Computed values

Crystal	Space group	System	Theory	Remark	Result
4H-CSi	-	O_C defect, 4H polytype, charge 0, on the C site with 4 Si at 1.89 Å, atom: Si with 1 O at 1.68 Å and 3 C at 1.84 to 1.91 Å, 1.7 Å from the defect	PBEsol ΔSCF on r2SCAN geometries	such values missed their lab check; the frozen core may make Si's shifts 10 to 20% too large	Si 2p binding energy shift with respect to the corresponding site in the pristine bulk 0.58 eV; Si 2p core-level shift with respect to the site-averaged pristine bulk value 0.61 eV
beta-N₄Si₃	-	Bi_Si defect, charge -1, atom: Si with 4 N at 1.62 to 1.78 Å, 2.9 Å from the defect	HSE06 ΔSCF on r2SCAN geometries	such values missed their lab check; the frozen core may make Si's shifts 10 to 20% too large	Si 2p core-level shift relative to the perfect crystal -1.52 eV
a-La₂O₃ on a-SiO₂	-	Si atom (bonded to 4 O at 1.61 to 1.66 Å; 0.9 Å into the amorphous SiO2 from the interface) in a stack	HSE06 ΔSCF	atoms' shifts narrowly missed their lab check; one small model of the interface; the frozen core made Si's shifts 12% too large in test molecules	Si 2p CLS vs. mean BE inside a-SiO₂ -1.09 eV
Si	-	Zr_Si defect, charge 0, atom: Si with 3 Si at 2.31 to 2.40 Å and 1 Zr at 2.55 Å, 2.5 Å from the defect	PBEsol ΔSCF on r2SCAN geometries	such values missed their lab check; one k-point can split like atoms by about 0.3 eV; the frozen core may make Si's shifts 10 to 20% too large	Si 2p core-level shift relative to the perfect crystal -0.62 eV
SiO₂ on the basal planes of 4H-SiC	-	Si atom (bonded to 4 O at 1.56 to 1.76 Å; 0.0 Å from the defect's centre; 4.3 Å into the amorphous SiO2 from the interface at the Si face (0001) of 4H-SiC) at a Si dangling bond (backed by three O) (charge +1; 4.3 Å into the amorphous SiO2 from the interface at the Si face (0001) of 4H-SiC) in a stack	HSE06 ΔSCF	atoms' shifts narrowly missed their lab check; one small model of the interface; the frozen core made Si's shifts 12% too large in test molecules	Si 2p chemical shift relative to the same atom in the absence of the defect 2.40 eV
SiO₂ film on the Si(001) substrate in model 2	-	Si atom (bonded to 1 O at 1.71 Å and 3 Si at 2.33 to 2.41 Å; 4.4 Å from the defect's centre; 2.7 Å into the Si from the interface) at a regular Si-Si bond with added H (charge +1; 1.9 Å into the Si from the interface) in a stack	PBEsol ΔSCF on HSE06 geometries	atoms' shifts narrowly missed their lab check; one small model of the interface; the frozen core made Si's shifts 12% too large in test molecules	Si 2p chemical shift relative to the same atom in the absence of the defect 0.28 eV; ΔE_B^initial(Si 2p) vs. the same atom without the defect 0.28 eV; final-state term of ΔE_B(Si 2p) relative to the same atom in the defect-free model 0.00 eV
SiO₂ film on Si₃N₄	-	Si atom (bonded to 3 O at 1.62 to 1.64 Å and 1 Si at 2.35 Å; 1.3 Å from the defect's centre; 4.7 Å into the amorphous SiO2 from the interface) at an O vacancy (charge 0; 4.0 Å into the amorphous SiO2 from the interface) in a stack	r2SCAN ΔSCF on HSE06 geometries	atoms' shifts narrowly missed their lab check; one small model of the interface; the frozen core made Si's shifts 12% too large in test molecules; includes this model's interface dipole	Si 2p BE shift (reference: mean peak position inside the amorphous Si₃N₄, defect absent) 0.85 eV
amorphous HfO2 on amorphous SiO2	-	Si atom (bonded to 4 O at 1.58 to 1.77 Å; 2.4 Å from the defect's centre; 5.3 Å into the amorphous SiO2 from the interface) at interstitial H (charge +1; 5.7 Å into the amorphous SiO2 from the interface) in a stack	HSE06 ΔSCF	atoms' shifts narrowly missed their lab check; one small model of the interface; the frozen core made Si's shifts 12% too large in test molecules	Si 2p chemical shift relative to the same atom in the absence of the defect 1.68 eV
alpha-quartz SiO2	P3221	As on Si's site next to interstitial H, charge 0, atom: Si with 4 O at 1.60 to 1.63 Å, 2.2 Å from the defect	PBEsol ΔSCF on r2SCAN geometries	such values missed their lab check; the frozen core may make Si's shifts 10 to 20% too large	Si 2p core-level shift relative to the perfect crystal -0.49 eV
SiO2 on relaxed Si0.25Ge0.75(001)	-	Si atom (bonded to 2 Si at 2.39 to 2.43 Å and 2 Ge at 2.42 to 2.44 Å; 2.3 Å into the Si0.25Ge0.75 from the interface) in a stack	r2SCAN ΔSCF on HSE06 geometries	atoms' shifts narrowly missed their lab check; one small model of the interface; the alloy is an ordered stand-in; the frozen core made Si's shifts 12% too large in test molecules	Si 2p XPS peak shift toward higher binding energy from the average position inside the Si₀.₂₅Ge₀.₇₅ -0.11 eV
pseudomorphic Ge on Si(001)	-	Si atom (bonded to 4 Si at 2.35 Å; 7.5 Å into the Si from the interface) in a stack	PBEsol ΔSCF on HSE06 geometries	atoms' shifts narrowly missed their lab check; one small model of the interface; the frozen core made Si's shifts 12% too large in test molecules	ΔE_B(Si 2p) referenced to the average line position inside the silicon 0.00 eV; initial-state component of the Si 2p chemical shift from the mean peak position inside the silicon 0.00 eV; total minus initial-state Si 2p core-level shift (both relative to the mean line inside the Si) 0.00 eV
HfO2/SiO2 on Si(001) (model 2)	-	Si atom (bonded to 1 O at 1.72 Å and 2 Si at 2.40 Å; 0.0 Å from the defect's centre; 0.2 Å into the Si from the Si/SiO2 interface at the channel's upper face) at a Si dangling bond (backed by two Si and one O) (charge -1; 0.2 Å into the Si from the Si/SiO2 interface at the channel's upper face) in a stack	HSE06 ΔSCF	atoms' shifts narrowly missed their lab check; one small model of the interface; the frozen core made Si's shifts 12% too large in test molecules	silicon 2p core-electron binding energy relative to its average inside the Si with the defect absent -0.54 eV